First-principles data

r2SCAN run on monoclinic Li5S2Cl in No. 14 finished: electrons per atom (filled shells, S 3p) = 5.4, band centre from the valence band top (filled shells, S 3p) = -1.14 eV, electrons per atom (filled shells, Cl 3p) = 5.7, band centre from the valence band top (filled shells, Cl 3p) = -3.49 eV
r2SCAN run on orthorhombic Fe7Pd6 in No. 55 finished: electrons per atom (filled shells, Fe 3d) = 6.7, band centre from the Fermi level (filled shells, Fe 3d) = -2.85 eV, electrons per atom (filled shells, Pd 4d) = 9.3, band centre from the Fermi level (filled shells, Pd 4d) = -3.05 eV
r²SCAN+U run on CrV2O6 in C2 finished: electrons per atom (filled shells, Cr 3d) = 4.0, band centre from the valence band top (filled shells, Cr 3d) = -2.94 eV, electrons per atom (filled shells, V 3d) = 2.9, band centre from the valence band top (filled shells, V 3d) = -4.37 eV, electrons per atom (filled shells, O 2p) = 4.8, band centre from the valence band top (filled shells, O 2p) = -4.04 eV
r2SCAN run on orthorhombic Th2Cd3Sn3 in No. 47 finished: electrons per atom (filled shells, Th 6d) = 3.4, band centre from the Fermi level (filled shells, Th 6d) = -2.44 eV, electrons per atom (filled shells, Th 5f) = 0.5, band centre from the Fermi level (filled shells, Th 5f) = -1.15 eV, electrons per atom (filled shells, Cd 4d) = 9.9, band centre from the Fermi level (filled shells, Cd 4d) = -9.14 eV
r2SCAN run on triclinic InGa3Sn in No. 2 finished: electrons per atom (filled shells, In 5s) = 1.3, band centre from the Fermi level (filled shells, In 5s) = -4.63 eV, electrons per atom (filled shells, In 5p) = 1.6, band centre from the Fermi level (filled shells, In 5p) = -3.64 eV, electrons per atom (filled shells, Ga 4s) = 1.2, band centre from the Fermi level (filled shells, Ga 4s) = -5.71 eV
r²SCAN+rVV10 run on monoclinic Fr3Cu3Ta2S8 in No. 5 finished: electrons per atom (filled shells, Cu 3d) = 9.7, band centre from the valence band top (filled shells, Cu 3d) = -1.86 eV, electrons per atom (filled shells, Ta 5d) = 3.8, electrons per atom (filled shells, S 3p) = 4.8, band centre from the valence band top (filled shells, S 3p) = -2.77 eV
r²SCAN+rVV10 run on C14H6AgN7O3 in Cm finished: electrons per atom (filled shells, Ag 4d) = 9.9, band centre from the valence band top (filled shells, Ag 4d) = -1.55 eV, electrons per atom (filled shells, C 2p) = 2.4, band centre from the valence band top (filled shells, C 2p) = -5.75 eV, electrons per atom (filled shells, O 2p) = 4.5, band centre from the valence band top (filled shells, O 2p) = -3.85 eV
r²SCAN+rVV10 run on Ca2ZnSb2 in Ibam finished: electrons per atom (filled shells, Zn 3d) = 10, band centre from the Fermi level (filled shells, Zn 3d) = -7.77 eV, electrons per atom (filled shells, Sb 5s) = 1.8, band centre from the Fermi level (filled shells, Sb 5s) = -9.20 eV, electrons per atom (filled shells, Sb 5p) = 4.8, band centre from the Fermi level (filled shells, Sb 5p) = -2.15 eV
r²SCAN+rVV10 run on monoclinic Sb3TeS6 in No. 11 finished: electrons per atom (filled shells, S 3p) = 4.6, band centre from the Fermi level (filled shells, S 3p) = -3.80 eV
r²SCAN+rVV10 run on triclinic C16H16N4O in No. 2 finished: electrons per atom (filled shells, N 2p) = 3.2, band centre from the valence band top (filled shells, N 2p) = -5.87 eV
r2SCAN run on LaYCu2O2Se2 in P4mm finished: electrons per atom (filled shells, La 5d) = 1.3, band centre from the valence band top (filled shells, La 5d) = -4.23 eV, electrons per atom (filled shells, La 4f) = 0.2, band centre from the valence band top (filled shells, La 4f) = -3.18 eV, electrons per atom (filled shells, Y 4d) = 1.3, band centre from the valence band top (filled shells, Y 4d) = -4.25 eV
r2SCAN run on tetragonal Hf2FeNiBi2 in No. 122 finished: electrons per atom (filled shells, Bi 6s) = 1.6, band centre from the valence band top (filled shells, Bi 6s) = -11.73 eV, electrons per atom (filled shells, Bi 6p) = 3.6, band centre from the valence band top (filled shells, Bi 6p) = -3.65 eV
r²SCAN+rVV10 run on C10H8N2S2 in C2221 finished: electrons per atom (filled shells, S 3p) = 3.9, band centre from the valence band top (filled shells, S 3p) = -2.85 eV
r²SCAN+U run on Tl2CuF4 in I4/mmm finished: electrons per atom (filled shells, Tl 6s) = 1.8, band centre from the valence band top (filled shells, Tl 6s) = -2.73 eV, electrons per atom (filled shells, Tl 6p) = 0.5, band centre from the valence band top (filled shells, Tl 6p) = -3.57 eV, electrons per atom (filled shells, Cu 3d) = 9.1, band centre from the valence band top (filled shells, Cu 3d) = -3.39 eV
r2SCAN run on HfMn2Pt8 in C2/m finished: electrons per atom (filled shells, Hf 5d) = 2.9, band centre from the Fermi level (filled shells, Hf 5d) = -3.77 eV, electrons per atom (filled shells, Mn 3d) = 5.5, band centre from the Fermi level (filled shells, Mn 3d) = -3.10 eV, electrons per atom (filled shells, Pt 5d) = 9.0, band centre from the Fermi level (filled shells, Pt 5d) = -3.45 eV
r2SCAN run on Pt4GaSi3 in Pm finished: electrons per atom (filled shells, Pt 5d) = 8.9, band centre from the Fermi level (filled shells, Pt 5d) = -4.70 eV, electrons per atom (filled shells, Ga 4s) = 1.2, band centre from the Fermi level (filled shells, Ga 4s) = -7.49 eV, electrons per atom (filled shells, Ga 4p) = 2.2, band centre from the Fermi level (filled shells, Ga 4p) = -4.65 eV